Calculated properties

Crystal; Space group; Method; Remark; Formation energy [eV/atom]
intermetallic Au3Cd2; C2/m; optB88-vdW; doubtful: it includes the strain energy of another functional's geometry; -0.1